First-principles data

Compound; Case; Method; Remark; Binding energy (positive if they attract) (Mg_Al(-1) + v_Al(-3) → Mg_Al–v_Al(-4)) [eV]
AlN (aluminum nitride); missing Al atom adjacent to a Mg-for-Al substitution; HSE; "Mg_Al–v_Al(-4) may not be converged; Mg_Al–v_Al can rearrange into a lower defect; v_Al can rearrange into a lower defect"; -1.35